{"formula": "α-quartz silica", "case": "Al–As complex (Al_Si–As_Si), lowest-energy structure taken separately for each charge", "xc": "HSE", "remark": "the supercell may bias an open shell's anisotropy; not checked against measurements", "gradient of formation energy against tensile biaxial strain, (001) plane, charge +1, p-type limit (E_F at VBM) [meV/%]": 1, "strain derivative of the defect formation energy for uniaxial stress along [100] (tensile strain positive), charge state +1, E_F at the VBM, minimum over defect orientations [meV/%]": -8, "strain coefficient of the formation energy (tension positive) for uniaxial loading along [100] with free lateral relaxation, most positive over orientations, charge +1, Fermi level at E_V [meV/%]": 11}
{"formula": "β-silicon nitride", "sg": "P63/m", "case": "B–Mg complex (B_Si–Mg_Si), lowest-energy structure taken separately for each charge", "xc": "HSE", "remark": "the supercell may bias an open shell's anisotropy; not checked against measurements", "biaxial strain coefficient of the formation energy, (001) plane, tensile strain positive, charge state q = 0 [meV/%]": -321, "lowest slope of formation energy vs. tensile strain among defect orientations, uniaxial stress along [100], charge 0 [meV/%]": -136, "rate of change of the formation energy with uniaxial-stress tensile strain along [100], q = 0, highest value over orientations [meV/%]": -23}
{"formula": "ferroelectric orthorhombic hafnia", "case": "Mg–Y complex (Mg_Hf–Y_Hf), lowest-energy structure taken separately for each charge", "xc": "DD-r2SCAN", "remark": "the supercell may bias an open shell's anisotropy; not checked against measurements", "biaxial strain coefficient of the formation energy, (001) plane, tensile strain positive, charge state q = 0 [meV/%]": -46, "strain derivative of the defect formation energy under uniaxial tension along [100], charge state 0 [meV/%]": 82}
{"formula": "rutile GeO2", "sg": "P42/mnm", "case": "Pd on Ge's site, in its lowest form at each charge", "xc": "r²SCAN", "remark": "the supercell may bias an open shell's anisotropy; not checked against measurements", "gradient of formation energy against tensile biaxial strain, (001) plane, charge -1, p-type limit (E_F at VBM) [meV/%]": -198, "first derivative of the defect formation energy with respect to tensile strain, [100] uniaxial stress, q = -1, Fermi level pinned at the top of the valence band [meV/%]": -52}